DFT results

Compound & Symmetry & Case & Method & Remark & Result \\
\hline
Ge-H cleavage reaction between the NH$_{2}$O⁻ anion and SiGe in aqueous media (cluster model: GeH(SiH$_{3}$)$_{2}$-H) & - & 3 further explicit waters, etchant at 1 mol/L, direct path with no adduct & r²SCAN-D4/SMD//B3LYP-D4 & this method missed its lab check & Gibbs free energy of the reactant complex relative to the separated reactants at 25 °C 27.7 kJ mol⁻¹; ΔG(separated reactants → TS) at 25 °C for Ge–H rupture accompanied by Ge–O formation and 2 H transfers 112.8 kJ mol⁻¹; relative free energy of the product complex (PC) at 25 °C, with the sum of the isolated reactants set to zero 26.2 kJ mol⁻¹ \\
Hf(NH$_{3}$)Br* → Hf(NH$_{3}$)* + Br* on Hf/N-terminated HfN(100) & - & - & optB88-vdW//rev-vdW-DF2 & the same calculation in rev-vdW-DF2 missed its lab check; the top lies below the separated reactants or products & activation energy from the adsorbed reactant 0.47 eV \\
monoclinic hafnium oxide & P2$_{1}$/c & complex of a Ca atom occupying a Hf lattice site and a C atom occupying an O lattice site, in its lowest form at each charge & DD-r²SCAN & the pair may not be bound; the supercell may bias an open shell's anisotropy; not checked against measurements & lowest diagonal component of the elastic dipole tensor in its principal axes, for charge state -3 and a Fermi level at the valence band edge (positive if it swells the crystal) 16.1 eV; middle eigenvalue of the elastic dipole tensor, charge state -3, E$_{F}$ at the valence band maximum (positive for lattice expansion) 21.6 eV; P$_{1}$ in the -3 charge state for E$_{F}$ = E$_{v}$ (elastic dipole principal values ordered P$_{1}$ ≥ P$_{2}$ ≥ P$_{3}$, positive for dilatation of the crystal) 31.0 eV \\
Mo & Im-3m & ordered alloy with Zn on 1 of 16 Mo sites, neutral Mo15Zn cell of symmetry Pm-3m, in tension along [100], other stresses relaxed & r2SCAN meta-GGA & - & true stress in tension at 1% strain 3.36 GPa; true stress in tension at 2.5% strain 8.03 GPa; true stress in tension at 5% strain 14.7 GPa; true stress in tension at 7.5% strain 20.0 GPa; true stress in tension at 10% strain 23.9 GPa; true stress in tension at 12.5% strain 25.4 GPa \\
BaZrO$_{3}$ (perovskite, 8 f.u.) with 1 In-for-Zr and 1 Ta-for-Zr substitutions & - & lowest arrangement found, stress-free, space group P-1 & r²SCAN+rVV10 & not checked against measurements; its symmetry isn't settled & mean bond distance around Ba 2.957 angstrom; shortest Ba–ligand distance 2.908 angstrom; effective coordination number of Ba 12.0; greatest distance of any Ba atom from its ideal site 0.04 angstrom; mean bond distance around Zr 2.094 angstrom; shortest Zr–ligand distance 2.057 angstrom \\
Al7BN8 & Cm & Fe on B's site, an ordered alloy & DD-RSH-CAM & less sure for a partly filled d or f shell; the carriers may be the host's own; a charge may not be stable; this method missed its lab check & E(-/3-) - E$_{VBM}$ 5.50 eV; E$_{CBM}$ - E(-/3-) 0.39 eV \\
a shorted capacitor of wurtzite AlN (0001) between Pt(111) electrodes & - & 8 cation planes thick, fcc Pt strained to fit the film, abrupt single-domain model, with 1 N added for each outermost cation at its top interface, polarized toward the top interface & RPBE on r²SCAN+rVV10 geometries & the same calculation in HSE06 missed its lab check; an electrode reconstructed & n-type SBH (polarization away from the interface) 2.99 eV; n-type SBH (polarization into the interface) 1.91 eV; hole Schottky barrier height with polarization pointing away from the interface 1.31 eV; p-type Schottky barrier with polarisation pointing towards the interface 2.40 eV \\
the reaction 2 Ni(iPr-amd)2(g) + SiHCl3(g) + 7 H2(g) → Ni2Si(s) + 4 CH3CH(CH3)NCHCH3(g) + 6 C2H4(g) + 3 HCl(g) + 4 NH3(g) & - & iPr-amd: N,N'-diisopropylacetamidinate & ωB97M(2) with measured sublimation enthalpies and rev-vdW-DF2's formation energy of the solid & the same calculation in ωB97M-V missed its lab check & change in enthalpy on reaction, ΔH, at 298 K 3.02 eV \\
oxygen vacancy in amorphous InGaZnO$_{4}$ (cooling rate 3 K/ps) & - & 31 sampled sites that can trap electrons, Fermi level at the conduction band minimum & HSE06 hybrid DFT & a learned potential made the glass; not checked against measurements & fraction of sites with stable charge state 0 35 % \\
monoclinic ZrO2 & P21/c & Mg on Zr's site next to N on O's site, in its lowest form at each charge & HSE06 hybrid DFT & the supercell may bias an open shell's anisotropy; a charge isn't stable at this strain; not checked against measurements & CTL (+2/+1) referenced to the valence band edge, -2% in-plane biaxial strain on (001) 2.247 eV \\
AlN(10-10) (clean surface) & - & F atom (bonded to C, and to Al of the surface) of intact adsorbed octafluorocyclobutane, coverage 1.08 per nm² & HSE06 ΔSCF on r²SCAN+rVV10 geometries & its lab check passed, but had no case like this; less sure, as electrons probably drifted into a level that the hole pulls down & E$_{B}$(F 1s) (adsorbate-free surface E$_{vac}$ = 0, calibrated to one experimental line) 694.43 eV \\
wurtzite gallium nitride & - & complex of a Ga vacancy and a Mg atom occupying a Ga lattice site, net spin 0 μB at charge 0 and 1 μB at charge -1, in a metastable form at charge -1 & HSE06 hybrid DFT & a lower electronic state was found; such values missed their lab check & reorganization energy in charge state 0, from the optimized geometry of charge state -1 1.04 eV; S (q = 0, from the q = -1 geometry) 24; effective harmonic phonon energy of the q = 0 potential energy curve in the 0/-1 configuration coordinate diagram 41 meV; reorganization energy in charge state -1, from the optimized geometry of charge state 0 1.02 eV; S (q = -1, from the q = 0 geometry) 25; effective harmonic phonon energy of the q = -1 potential energy curve in the 0/-1 configuration coordinate diagram 37 meV \\
oxidative addition reaction W(CO)$_{5}$ + HBr → WHBr(CO)$_{5}$ in the gas phase & - & - & transition-state theory with Eckart tunneling on r²SCAN-D4//ωB97X-D3(BJ) & the same calculation in ωB97M-V missed its lab check on rates; in ωB97M-V at 300 °C it's limited by collisions, so only an upper bound; part of the path wasn't followed, so the barrier may be higher; overstated, as the saddle lies below the reactants; may be far slower at low pressure & log10 of the bimolecular rate constant in cm³/(molecule·s) at 100 °C (high-pressure limit) -9.6; log10 of the bimolecular rate constant in cm³/(molecule·s) at 200 °C (high-pressure limit) -9.5; log10 of the bimolecular rate constant in cm³/(molecule·s) at 300 °C (high-pressure limit) -9.5; log10 of the bimolecular rate constant in cm³/(molecule·s) at 400 °C (high-pressure limit) -9.6 \\
amorphous In-Ga oxide (In:Ga = 2:1) & - & O atom (bonded to 2 In and 1 Ga; 3.87 Å from the defect) (the higher in coupling of 2 such) at interstitial H (charge +1; as a hydroxyl; nearest metals In at 2.5 Å, In at 2.6 Å, In at 2.7 Å, In at 2.7 Å and Ga at 3.2 Å) & r2SCAN meta-GGA & such values missed their lab check; a learned potential made the glass; the sign means little, as η is near 1 & ¹⁷O C_Q 4.39 MHz; electric field gradient asymmetry parameter 0.91 \\
4H-silicon carbide & P6$_{3}$mc & Pd atom occupying a Si lattice site, 4H polytype, charge 0, spin 1, on the hexagonal site of Si, about Cs symmetry, nucleus: C with 3 Si at 1.86 to 1.89 Å and 1 Pd at 2.03 Å, 2.03 Å from the atom with the most spin, mean of 2 alike & HSE06 hybrid DFT & the ground state is unsure & smallest-magnitude principal value of the ¹³C hyperfine tensor -0.65 MHz; ¹³C hyperfine principal value A$_{2}$ (intermediate in magnitude) 3.07 MHz; A(¹³C) principal value (largest in magnitude) 17.4 MHz; part of the ¹³C hyperfine constant a$_{iso}$ due to core-electron spin polarization -6.73 MHz \\
OH-terminated α-cristobalite SiO$_{2}$(101) with 4.9 single Si-OH groups per nm² & - & band of the O-H stretch of weakly hydrogen-bonded OH bonded to Si (one mode per cell) at the reacting site before the step O-Hf(C5H5)(NMe2)(OH)* + H2O → O-Hf(C5H5)(OH)2* + HNMe2 (earlier: HfCp(NMe2)3 binds at O-H and loses NMe2 as HNMe2, then H2O replaces the grafted group's NMe2 with OH, releasing HNMe2), 1.6 nm² cell & DFT (PBEsol) & such values missed their lab check in r2SCAN+rVV10 & harmonic wavenumber 3527 cm⁻¹ \\
O vacancy close to the interface between SiO$_{2}$ and 4H-SiC(1-100) & - & 2.0 Å into the amorphous SiO2 from interface 1, at a site bonded to 2 Si & HSE06 hybrid DFT & one site in one model; the carrier is trapped on other atoms nearby & total spin magnetic moment (q = -1) 1 μ_B; shortest Si-Si distance across the vacancy in charge state -1 2.41 angstrom; largest atomic Hirshfeld spin population, on C, charge state -1 0.47 μ_B \\
the gas-phase protolysis Rh(C2H4)2Cp + PH3 → Rh(C2H4)2(PH2) + CpH & - & - & r²SCAN-D4//ωB97X-D3(BJ) & the same calculation in ωB97M-V missed its lab check on transition metals' reaction enthalpies & ΔH$_{r}$(T = 298 K) 103.8 kJ mol⁻¹ \\
Ta solute at the Σ3 (111)[1-10] STGB in fcc Ir & - & most stable site, one solute atom per 0.77 nm² & r2SCAN meta-GGA & - & distance between the tantalum solute and its closest iridium neighbor 2.71 angstrom; Bader charge of the tantalum solute 1.77 e; V$_{Vor}$(Ta solute) 14.2 Å³ \\
inward diffusion of F at the Si/Ti-terminated Ti5Si3(0001) surface & - & 2.1 F atoms/nm², from its most stable site on the surface to that up to 2.15 Å deep & r²SCAN+rVV10 + harmonic transition-state theory on rescaled rev-vdW-DF2 geometries and vibrations & not checked against measurements; the slab may have a lower magnetic state; not fully relaxed & log₁₀(k/s⁻¹) at 200 °C -8.8; log₁₀(k/s⁻¹) at 300 °C -5.1; log₁₀(k/s⁻¹) at 400 °C -2.4 \\
Ag_Ni defect 1.6 Å beneath the Ni/Si-terminated (010) surface of NiSi & - & axes b < a < c & rev-vdW-DF2 & metastable, as the impurity lies lower away from the site & signed vertical distance of Ag above the clean slab's top atoms -1.47 angstrom; deviation of the silver atom from the regular lattice position 0.18 angstrom; distance between Ag and the closest Si atom 2.44 angstrom; distance between Ag and the closest Ni atom 2.65 angstrom; Bader charge of the silver atom -0.48 e; maximum host-atom displacement Δr$_{max}$ 0.35 angstrom \\
amorphous 4:1:1 indium-gallium-zinc oxide & - & In atom (bonded to 5 O; 2.63 Å from the defect) at interstitial H (charge -1; as a hydroxyl; nearest metals Zn at 2.3 Å, In at 2.6 Å, In at 2.6 Å, Zn at 2.9 Å and In at 3.0 Å) & LAK on r²SCAN geometries & such values missed their lab check, which had only other elements; a learned potential made the glass; it may ionize in a larger cell; metals trap two of the electrons, and in HSE06 such forms are almost never as stable as charge +1 & ¹¹⁵In C_Q 343 MHz \\
amorphous In-Zn-O with In:Zn = 1:3 & - & O atom (bonded to 1 In and 3 Zn; 3.55 Å from the defect) at an O vacancy (charge +2; the missing O was bonded to 1 In and 3 Zn; nearest metals Zn at 2.1 Å, Zn at 2.1 Å, In at 2.5 Å, Zn at 2.8 Å and In at 3.3 Å) & HSE06 on r²SCAN geometries & such values missed their lab check; a learned potential made the glass & ¹⁷O C_Q -1.18 MHz \\
hydroxyl-terminated wurtzite ZnO(0001) with bridging OH at a surface density of 5.6 nm⁻² & - & surface Zn atom (bonded to 4 O; 1.2 Å below the adsorbate-free surface's top heavy atom; one of 2 alike) beside intact adsorbed ClF3, coverage 0.92 per nm² & r²SCAN ΔSCF on r²SCAN+rVV10 geometries & its lab check passed, but had no case like this; the slab has an unscreened polarization field; partly dissociated, with a bond stretched by over 18%; the slab's own field lowers the top's lines by roughly 0.2 eV against the substrate's; its calibration, in a metal, may not carry over; at best metastable, as a reacted form is lower; a bond of the surface opens & E$_{B}$(Zn 2p3/2) (adsorbate-free surface E$_{vac}$ = 0, calibrated to one experimental line) 1024.70 eV \\
glassy Ga$_{2}$O$_{3}$ & - & O atom (bonded to 3 Ga; 3.25 Å from the defect) at interstitial H (charge +1; as a hydroxyl; nearest metals Ga at 2.3 Å, Ga at 2.4 Å, Ga at 2.4 Å, Ga at 2.5 Å and Ga at 2.9 Å) & r2SCAN meta-GGA & not checked against measurements; a learned potential made the glass; without the cell's charged background, about 0.2 eV higher per unit of positive charge; with the core hole its sign may differ & initial-state O 1s core-level binding energy shift relative to the O average in the defect-free film -0.34 eV; change in the atom's initial-state O 1s binding energy on introducing the defect 0.10 eV \\
tungsten mononitride & Pm-3m & Br trapped at a vacancy of N, Br next to 4 W and 8 N & r2SCAN meta-GGA & - & minimum Br-W distance 2.37 angstrom; minimum Br-N distance 2.91 angstrom; d(Br–V_N) with the vacancy at the nearest ideal N site 0.00 angstrom \\
a shorted capacitor of polar (Pca21) Hf0.5Zr0.5O2 (001) between W(110) electrodes & - & 8 cation planes thick, ordered alloy, bcc W strained to fit the film, abrupt single-domain model, polarization counted from cubic fluorite, with 1/2 F added for each outermost cation at its top interface & PBEsol on r²SCAN+rVV10 geometries & not checked against measurements & ferroelectric modulation of the two-interface mean electron barrier (P↑ minus P↓) 0.17 eV \\
the reaction SiH2I2* → SiHI2* + H* on Si-terminated PtSi(011) (axes b < a < c) precovered with 17.7 Pt per nm² & - & 1.58 nm² cell & harmonic transition-state theory on r²SCAN+rVV10//rev-vdW-DF2 & the same calculation in rev-vdW-DF2 missed its lab check on clean surfaces' barriers; an adsorbed state may be short-lived; it may split as it lands; the saddle is mainly another motion than the bond's breaking & log10 of the forward rate constant in s⁻¹ at 200 °C 12.3; log10 of the forward rate constant in s⁻¹ at 300 °C 12.4; log10 of the forward rate constant in s⁻¹ at 400 °C 12.4 \\
amorphous In-Zn oxide (In:Zn = 2:1) & - & H atom (neighbours Zn at 1.64 Å (which has 3 O), Zn at 1.75 Å (3 O); nearest O at 2.64 and 2.84 Å) at two interstitial H from a split H2 (charge 0; as one H on metal and a hydroxyl; the metals nearest to either H are Zn at 1.6 Å, Zn at 1.7 Å, In at 2.6 Å, Zn at 2.6 Å and In at 2.6 Å) & r2SCAN meta-GGA & such values missed their lab check, which had only other elements; a learned potential made the glass & nuclear quadrupole coupling constant C_Q of ²H 0.058 MHz; electric field gradient asymmetry parameter 0.40 \\
MgO & Fm-3m & Ti on Mg's site, net spin 1 μB at charge +1 and 2 μB at charge 0 & r2SCAN meta-GGA & such values missed their lab check & reorganization energy in charge state +1, from the optimized geometry of charge state 0 1.25 eV; S (q = +1, from the q = 0 geometry) 16; effective harmonic phonon energy of the q = +1 potential energy curve in the +1/0 configuration coordinate diagram 76 meV; reorganization energy in charge state 0, from the optimized geometry of charge state +1 1.25 eV; S (q = 0, from the q = +1 geometry) 16; effective harmonic phonon energy of the q = 0 potential energy curve in the +1/0 configuration coordinate diagram 75 meV \\
ordered Mg$_{0.75}$Cd$_{0.25}$Te & P-43m & La atom occupying a Cd lattice site, an ordered alloy, with the pure elements as reservoirs & HSE06 hybrid DFT & a lower state may be missing; a hybrid suits this metal reservoir poorly; not checked against measurements & formation energy with the Fermi level at midgap -1.65 eV; lowest-formation-energy charge state at midgap 1 e; E$_{f}$(q = +1, E$_{F}$ = E$_{VBM}$) -3.02 eV \\
adsorbate-free Ta(110) surface & - & ordered monolayer of the carboxylic acid C12H25NO2 (R-COOH → RCOO* + ½ H2, R = 11-aminoundecyl), 4.35 molecules per nm², 1 per cell & BEEF-vdW on rev-vdW-DF2 geometries & this kind of calculation missed its lab check; such changes were mostly too negative; a carboxylate has bent over, and binds through its carbon too & coating-induced work function change -2.26 eV \\